Task: estimate the DFT (PBEsol) result for monoclinic Pb3CdSn2S6 (C2/m).
Answer: lattice constant a 17.80 Å, lattice constant b 4.100 Å, lattice constant c 8.195 Å, density 6.649 g/cm³, mean distance to the nearest neighbour 2.762 Å and β of the conventional cell 103.6 °

Q: What does MN15-L give for tetragonal Pd2CoAu (P4/mmm)?
A: The net moment is 0.67 μB/atom.

Q: What does hybrid DFT (HSE06) give for perovskite potassium zinc fluoride (Pm-3m) (+3% (001) biaxial strain)?
A: The theoretical band gap is 6.02 eV.

Task: estimate the r2SCAN+D3(BJ) result for monoclinic Sb2As2TeSe5 (Cm).
Answer: mean distance from Te to its nearest neighbour 2.931 Å and mean distance from Se to its nearest neighbour 2.551 Å